Compound & Case & Method & Internuclear distance of the iodine-tantalum bond [Å] & Height above the topmost non-hydrogen atom of the adsorbate-free surface [Å] \\
\hline
low-cristobalite SiO₂ (101) facet terminated by single silanols at 4.9/nm² & I atom (bonded to Ta; one of 5 alike) of intact adsorbed TaI5, surface coverage 0.61 nm⁻² & r2SCAN+rVV10 & 2.68 & 1.5 \\